First-principles data

orthorhombic IrP₂ in Pbca, wavelength: 630, thickness: 600, diameter: 10, bias: 0.5, gap: HSE06, bands: semilocal / a photodiode's simulation (drift-diffusion, with HSE06's gap and AMSET on r²SCAN's bands) / photodiode quantum efficiency (QE) at 630 nm: 32 %